{"formula": "NbRu5", "sg": "Cmmm", "xc": "optB88-vdW", "DOS near E_F (about ±0.2 eV) [states/eV per atom]": 1.062}
{"formula": "rhombohedral Ba1 Pt1 Si1 Sr1", "sg": "R3m", "case": "(11-20) facet, 4.3 Å thick film", "xc": "PBEsol", "DOS near E_F (about ±0.2 eV) [states/eV per atom]": 1.032}
{"formula": "Ba1 In1 Rh2", "case": "slab model of the (10-10) surface, approximately 12 Å thick, indexed in the ordered unit cell, with Ir on the outermost Rh sites", "xc": "r2SCAN", "DOS near E_F (about ±0.2 eV) [states/eV per atom]": 0.600}
{"formula": "Sc3IrGa2Al3", "sg": "P-62m", "xc": "PBEsol", "DOS near E_F (about ±0.2 eV) [states/eV per atom]": 0.371, "G_VRH [GPa]": 75.61, "Hill-averaged Young's modulus [GPa]": 184.6, "second-order elastic constant C11 [GPa]": 191.8, "second-order elastic constant C12 [GPa]": 53.92, "second-order elastic constant C13 [GPa]": 75.20}
{"formula": "cubic Fe (iron)", "sg": "Fm-3m", "case": "(111) facet, 9.8 Å thick film", "xc": "r2SCAN", "DOS near E_F (about ±0.2 eV) [states/eV per atom]": 0.957, "near-E_F spin polarization [%]": -69.56}
{"formula": "orthorhombic Al7 Ni1 Ti4", "sg": "Immm", "case": "(001) facet, 12.0 Å thick film", "xc": "HSE06", "DOS near E_F (about ±0.2 eV) [states/eV per atom]": 0.424}
{"formula": "Mo4 Zr1", "case": "slab model of the (100) surface, t_film ≈ 7 Å, surface ∥ parent {210}_cubic, outermost Mo → Nb", "xc": "HSE06", "remark": "doubtful", "DOS near E_F (about ±0.2 eV) [states/eV per atom]": 0.707}
{"formula": "monoclinic Ir1 La3 Pt2", "sg": "C2/m", "case": "(100) facet, 6.9 Å thick film", "xc": "r2SCAN", "remark": "doubtful", "DOS near E_F (about ±0.2 eV) [states/eV per atom]": 0.605}
{"formula": "trigonal Ge1 Sn1 Te3", "sg": "P-31m", "xc": "HSE06", "DOS near E_F (about ±0.2 eV) [states/eV per atom]": 0.324}
{"formula": "Mg2Ir3Zn6", "case": "(100) film, about 9 Å thick (on the ordered crystal's own axes)", "xc": "BEEF-vdW", "DOS near E_F (about ±0.2 eV) [states/eV per atom]": 0.481}
{"formula": "cubic Hf1 Pd1 Zn2", "sg": "F-43m", "xc": "PBEsol", "DOS near E_F (about ±0.2 eV) [states/eV per atom]": 0.397, "Fermi-surface average of v_F [10⁵ m/s]": 4.860}
{"formula": "tetragonal HfTa4C5 (tetratantalum hafnium pentacarbide)", "sg": "I4/mmm", "case": "(001) facet, 11.2 Å thick film", "xc": "GAM", "DOS near E_F (about ±0.2 eV) [states/eV per atom]": 0.468}
{"formula": "tetragonal Al3 Ir1 La1", "sg": "I4mm", "case": "(100) facet, 6.4 Å thick film", "xc": "LDA (VWN)", "DOS near E_F (about ±0.2 eV) [states/eV per atom]": 0.715}
{"formula": "Y4AsTe3", "sg": "I4/mmm", "case": "(100) surface, 9.0 Å film", "xc": "PBEsol", "remark": "doubtful", "DOS near E_F (about ±0.2 eV) [states/eV per atom]": 0.434}
{"formula": "monoclinic Ba3 Cu2 Si4", "sg": "C2/m", "case": "(110) facet, 7.7 Å thick film", "xc": "r2SCAN+SOC", "DOS near E_F (about ±0.2 eV) [states/eV per atom]": 0.532}
{"formula": "orthorhombic Ag1 W1", "sg": "Cmme", "case": "(110) facet, 10.3 Å thick film", "xc": "OFR2", "DOS near E_F (about ±0.2 eV) [states/eV per atom]": 0.589}
{"formula": "orthorhombic Cu5 Sn1", "sg": "Cmmm", "case": "(100) facet, 7.6 Å thick film", "xc": "WC", "DOS near E_F (about ±0.2 eV) [states/eV per atom]": 0.300}
{"formula": "trigonal Nb2 Ru3 Ti1", "sg": "P-3m1", "case": "(11-20) facet, 4.4 Å thick film", "xc": "AM05", "DOS near E_F (about ±0.2 eV) [states/eV per atom]": 0.830}
{"formula": "tetragonal Ag2 Ca3 Zn1", "sg": "P4/mmm", "case": "(110) facet, 10.2 Å thick film", "xc": "HSE06", "DOS near E_F (about ±0.2 eV) [states/eV per atom]": 0.651}
{"formula": "orthorhombic C3 Nb1 Si2", "sg": "Imm2", "case": "(100) facet, 9.4 Å thick film", "xc": "r2SCAN", "DOS near E_F (about ±0.2 eV) [states/eV per atom]": 0.289}
{"formula": "fcc silver", "case": "(311) facet, 8.6 Å thick film", "xc": "HISS", "DOS near E_F (about ±0.2 eV) [states/eV per atom]": 0.248}
{"formula": "cubic Ag1 Ga1 Mg1 Pt1", "sg": "F-43m", "case": "(110) facet, 6.7 Å thick film", "xc": "r2SCAN+SOC", "remark": "doubtful", "DOS near E_F (about ±0.2 eV) [states/eV per atom]": 0.333}
{"formula": "Ag4Al7", "sg": "C2/m", "case": "(001) surface, 6.6 Å film", "xc": "HSE06", "DOS near E_F (about ±0.2 eV) [states/eV per atom]": 0.254}
{"formula": "La2InGa", "sg": "P4/mmm", "case": "(110) surface, 5.4 Å film", "xc": "HISS+SOC", "remark": "doubtful", "DOS near E_F (about ±0.2 eV) [states/eV per atom]": 0.490}